Sr2MnTiO6 (P4/mmm) (at 300 K) was studied in r2SCAN+U, where its ω at 50% κph accumulation equals 148 cm^-1 and its ω at 90% κph accumulation equals 370 cm^-1. SrMn(BO3)2 (R-3) (at 600 K) was studied in r2SCAN+U, where its ω at 50% κph accumulation equals 74 cm^-1 and its ω at 90% κph accumulation equals 324 cm^-1. NiIn2Se4 (P1) (at 300 K) was studied in r2SCAN+rVV10, where its ω at 50% κph accumulation equals 35 cm^-1 and its ω at 90% κph accumulation equals 67 cm^-1. Within r²SCAN, fluorite-type nickel disilicide (temperature: 600 K) is found to have an ω at 50% κph accumulation of 145 cm^-1 and an ω at 90% κph accumulation of 300 cm^-1. Within r²SCAN, SrAlGeH (P3m1) (at 300 K) is found to have an ω at 50% κph accumulation of 76 cm^-1 and an ω at 90% κph accumulation of 133 cm^-1. Within r2SCAN+rVV10, gallium telluride (R3̄m) (temperature: 300 K) is found to have an ω at 50% κph accumulation of 42 cm^-1 and an ω at 90% κph accumulation of 80 cm^-1. Tl₆TeO₁₂ (R3̄) (temperature: 300 K) was studied in r²SCAN, where its ω at 50% κph accumulation equals 36 cm^-1 and its ω at 90% κph accumulation equals 136 cm^-1. diyttrium carbide electride (temperature: 300 K) was studied in r2SCAN+rVV10, where its ω at 50% κph accumulation equals 77 cm^-1 and its ω at 90% κph accumulation equals 145 cm^-1. Within r2SCAN+U, Ni₅O₈ (C2/m) (temperature: 600 K) is found to have an ω at 50% κph accumulation of 91 cm^-1 and an ω at 90% κph accumulation of 225 cm^-1. Zn2SiO4 (I-42m) (at 600 K) was studied in r²SCAN, where its ω at 50% κph accumulation equals 58 cm^-1 and its ω at 90% κph accumulation equals 117 cm^-1. Al₂Mg₃Se₆ (R3) (temperature: 600 K) was studied in r2SCAN+rVV10, where its ω at 50% κph accumulation equals 34 cm^-1 and its ω at 90% κph accumulation equals 104 cm^-1. niobium phosphide (I4₁md) (temperature: 600 K) was studied in r²SCAN, where its ω at 50% κph accumulation equals 108 cm^-1 and its ω at 90% κph accumulation equals 202 cm^-1.